DFT results

AlCrGaInO<sub>6</sub> (space group R3, no. 146), spins up-up-down
functional: DFT (r2SCAN)
largest local spin magnetic moment μ<sub>spin</sub>: 2.398 μB
ΔE relative to the FM-initialised state: -0.519 meV per Cr atom

ReMoTiS<sub>6</sub> (space group P3m1, no. 156), at 1 GPa
functional: HISS
largest local spin magnetic moment μ<sub>spin</sub>: 0.632 μB

PtMnSe<sub>3</sub>S (space group Pm, no. 6), spins 120° spiral
functional: hybrid DFT (HSE06)
largest local spin magnetic moment μ<sub>spin</sub>: 3.619 μB

MnUBa<sub>2</sub>S<sub>6</sub> (space group Fm-3m, no. 225), +1.5% uniaxial strain along [110]
functional: HISS
largest local spin magnetic moment μ<sub>spin</sub>: 4.148 μB